disordered RuO2 layer on Ru(0001), with 3.8 OH per nm² (a model of ruthenium's native oxide), reaction Ru(tmm)(CO)3 → Ru(tmm)(CO)2* + CO (Ru(tmm)(CO)3 = tricarbonyl(trimethylenemethane)ruthenium) at a full inhibitor layer of butylphosphonic acid (bound by BuPO3H2 + OH* → PC4H10O3* + H2O; 3.8 per nm²), less one molecule per cell,, 1.57 nm² cell, gas at 10 Pa | transition-state theory on optB88-vdW//r2SCAN+rVV10 (remark: not checked against measurements; from a constrained structure, not a true saddle; its electronic state is in doubt; one patch of a glass that a learned potential made; the final products' energy is unknown; the reference layer relaxed to a lower form; with estimated vibrations) | log10 of the net rate per site in s⁻¹, ignoring competing reactions (150 °C) -35.9 | log10 of the net rate per site in s⁻¹, ignoring competing reactions (250 °C) -29.2 | log10 of the net rate per site in s⁻¹, ignoring competing reactions (350 °C) -24.6
non-crystalline HfO₂ with 6.7 surface OH groups per square nanometer, reaction [C4H9S]* + ZrCp(NMe2)3 → NMe2* + [C4H9S]Zr(C5H5)(NMe2)2 (ZrCp(NMe2)3 = (cyclopentadienyl)tris(dimethylamido)zirconium) at a full inhibitor layer of butanethiol (bound by BuSH + OH* → C4H9S* + H2O; 3.3 per nm²), less one molecule per cell,, supercell area of 1.19 nm² | r2SCAN+rVV10 (remark: not checked against measurements; one patch of a glass that a learned potential made) | reaction energy (from the separated reactants to the separated products) 1.21 eV
4H-SiC(0001) slab with every top-layer silicon atom terminated by one OH group, tricarbonyl(2,3-dimethylbutadiene)ruthenium adsorbed, supercell area of 0.98 nm² | r2SCAN+rVV10 (remark: on the hexagonally stacked one of this polytype's two terraces) | shortest distance from the molecule's O to the surface's H 2.26 Å | net Bader charge of the adsorbed molecule 0.00 e
clean Ru(0001), HfCl4 adsorbed on a full inhibitor layer of p-toluidine (bound by toluidine → C7H8N* + ½ H2; 1.9 per nm²), less one molecule per cell,, supercell area of 1.57 nm² | transition-state theory on optB88-vdW//r2SCAN+rVV10 (remark: not checked against measurements; with estimated vibrations) | Arrhenius activation energy of molecular desorption (250 °C) 2.58 eV | log10 of the rate constant of molecular desorption in s⁻¹ (150 °C) -13.2 | log10 of the rate constant of molecular desorption in s⁻¹ (250 °C) -7.3 | log10 of the rate constant of molecular desorption in s⁻¹ (350 °C) -3.3
TiN(100) (clean surface), reaction [C4H7O]* + Mo(CO)6 → [C4H7O]Mo(CO)5* + CO at a full inhibitor layer of butanal (bound by butanal → C4H7O* + ½ H2; 5.6 per nm²), less one molecule per cell,, 1.78 nm² surface unit cell, gas-phase pressure of 10 Pa | transition-state theory on optB88-vdW//r2SCAN+rVV10 (remark: not checked against measurements; an unconfirmed saddle; with estimated vibrations) | log10 of the net rate per site in s⁻¹, ignoring competing reactions (150 °C) -18.6 | log10 of the net rate per site in s⁻¹, ignoring competing reactions (250 °C) -15.4 | log10 of the net rate per site in s⁻¹, ignoring competing reactions (350 °C) -13.2
non-crystalline Si₃N₄ with 4.3 surface NH₂ and 4.3 surface NH per square nanometer, bis(N,N'-diisopropylacetamidinato)manganese adsorbed, supercell area of 2.33 nm² | transition-state theory on r2SCAN+rVV10 (remark: not checked against measurements; one patch of a glass that a learned potential made; the adsorbed molecule has a nearly broken bond; the slab has a lower form) | Arrhenius activation energy of molecular desorption (250 °C) 1.23 eV | log10 of the prefactor of molecular desorption in s⁻¹ (250 °C) 21.6 | log10 of the rate constant of molecular desorption in s⁻¹ (150 °C) 7.0 | log10 of the rate constant of molecular desorption in s⁻¹ (250 °C) 9.8 | log10 of the rate constant of molecular desorption in s⁻¹ (350 °C) 11.7 | log10 of the rate constant of molecular desorption in s⁻¹ (450 °C) 13.0
a-Al₂O₃ with 7.2 F/nm², reaction F* + Hf(MeCp)2Me(OMe) → OMe* + Hf(MeCp)2MeF (Hf(MeCp)2Me(OMe) = methoxo(methyl)bis(methylcyclopentadienyl)hafnium), supercell area of 2.22 nm² | r2SCAN+rVV10 (remark: one patch of a glass that a learned potential made; the slab has a lower form) | length of the new O-Al bond in the product 1.69 Å
clean Co(0001), reaction CoCp(CO)2 → Co(C5H5)(CO)* + CO* (CoCp(CO)2 = dicarbonyl(cyclopentadienyl)cobalt) at a full inhibitor layer of (dimethylamino)trimethylsilane (bound by SiMe3(NMe2) → SiC5H14N* + ½ H2; 2.0 per nm²), supercell area of 1.47 nm² | r2SCAN+rVV10 (remark: not checked against measurements; from a constrained structure, not a true saddle) | transition-state energy (relative to the separated reactants) -1.55 eV | activation barrier (from the adsorbed state) 0.20 eV | shift of the transition-state energy by the inhibitor (inhibited less uninhibited surface, each at its best site) 0.97 eV
clean Ir(111), tetrakis(dimethylamido)hafnium adsorbed on a full inhibitor layer of aniline (bound by aniline → aniline*; 1.3 per nm²), less one molecule per cell,, 1.59 nm² surface unit cell, gas-phase pressure of 10 Pa | transition-state theory on optB88-vdW//r2SCAN+rVV10 (remark: not checked against measurements; with estimated vibrations) | log10 of the equilibrium fractional coverage by the intact molecule, ignoring reactions (250 °C) 0.0
amorphous SiO2 with 4.1 OH per nm², reaction Ir(MeCp)(chd) → Ir(MeCp)* + chd (Ir(MeCp)(chd) = (1,3-cyclohexadiene)(methylcyclopentadienyl)iridium), 1.45 nm² cell | r2SCAN+rVV10 (remark: not checked against measurements; one patch of a glass that a learned potential made; the slab has a lower form) | reaction energy (from the separated reactants to the separated products) 3.26 eV | reaction energy (from the separated reactants to the separated products, with the surface annealed) 2.78 eV
amorphous MoO3 with 4.1 OH per nm² (a model of molybdenum's native oxide), reaction [C4H9O3P]H* + Ru(EtCp)2 → [C4H9O3P]Ru(EtCp)* + EtCpH (Ru(EtCp)2 = bis(ethylcyclopentadienyl)ruthenium) at a full inhibitor layer of butylphosphonic acid (bound by BuPO3H2 + OH* → PC4H10O3* + H2O; 3.4 per nm²), 1.46 nm² cell, gas at 10 Pa | transition-state theory on optB88-vdW//r2SCAN+rVV10 (remark: not checked against measurements; its electronic state is in doubt; may be too low, as electrons probably enter the slab's coarsely sampled conduction band; one patch of a glass that a learned potential made; with estimated vibrations) | Arrhenius activation energy of the reaction from the adsorbed state (250 °C) 2.19 eV | log10 of the rate constant of the reaction from the adsorbed state in s⁻¹ (250 °C) -7.3 | log10 of the forward rate per site in s⁻¹, ignoring the reverse reaction (250 °C) -13.3
Si(100)-(2×1):NH₂,H (one pair per dimer, NH₂ confined to one side of the dimer row), reaction N-H* + Ru(tmm)(CO)3 → N-Ru(CO)3(tmm·H)* (Ru(tmm)(CO)3 = tricarbonyl(trimethylenemethane)ruthenium), supercell area of 1.18 nm² | HSE06-D3(BJ)//r2SCAN+rVV10 (remark: r2SCAN+rVV10 missed its lab check on barriers; the saddle may be that of another motion) | activation barrier (from the adsorbed state) 1.19 eV | transition-state energy (relative to the separated reactants) 0.61 eV
clean Pt(111), reaction Ru(acac)3 → C15H20O6Ru* + H* (by C-H scission; Ru(acac)3 = tris(acetylacetonato)ruthenium), 1.67 nm² surface unit cell, gas-phase pressure of 10 Pa | transition-state theory on rev-vdW-DF2//r2SCAN+rVV10 (remark: this method missed its lab check on sticking probabilities; its electronic state is in doubt; the adsorbed molecule has a nearly broken bond) | Arrhenius activation energy of the reaction from the adsorbed state (250 °C) 1.12 eV | log10 of the rate constant of the reaction from the adsorbed state in s⁻¹ (250 °C) 1.0
NiAl(110) (clean surface), reaction HfCp(NMe2)3 → C11H22HfN3* + H* (by C-H scission; HfCp(NMe2)3 = (cyclopentadienyl)tris(dimethylamido)hafnium), supercell area of 0.92 nm² | optB88-vdW//r2SCAN+rVV10 (remark: r2SCAN+rVV10 missed its lab check on barriers) | transition-state energy (relative to the separated reactants) -0.07 eV
wurtzite-type CoO(0001) surface with a bridging OH coverage of 5.7 nm⁻² (model of the native oxide of Co), reaction O-H* + Hf(NMe2)4 → O-Hf(NMe2)3* + HNMe2 (Hf(NMe2)4 = tetrakis(dimethylamido)hafnium) at a full inhibitor layer of butylphosphonic acid (bound by BuPO3H2 → PC4H10O3* + H*; 2.8 per nm²), less one molecule per cell,, 1.40 nm² surface unit cell, gas-phase pressure of 10 Pa | transition-state theory on optB88-vdW//r2SCAN+rVV10 (remark: not checked against measurements; a product has no bond to the surface, and might desorb; from a constrained structure, not a true saddle; the true top may be higher; this method nearly closes the oxide's gap; with estimated vibrations) | log10 of the reverse rate constant in s⁻¹ (250 °C) 3.9
clean W(110), reaction HfCp(NMe2)3 → C11H22HfN3* + H* (by C-H scission; HfCp(NMe2)3 = (cyclopentadienyl)tris(dimethylamido)hafnium) at a full inhibitor layer of butanethiol (bound by BuSH → C4H9S* + ½ H2; 6.1 per nm²), 1.48 nm² surface unit cell, gas-phase pressure of 10 Pa | transition-state theory on rev-vdW-DF2//r2SCAN+rVV10 (remark: not checked against measurements; from a constrained structure, not a true saddle; the final products' energy is unknown; with estimated vibrations) | log10 of the net rate per site in s⁻¹, ignoring competing reactions (150 °C) -107.0 | log10 of the net rate per site in s⁻¹, ignoring competing reactions (250 °C) -87.9 | log10 of the net rate per site in s⁻¹, ignoring competing reactions (350 °C) -74.9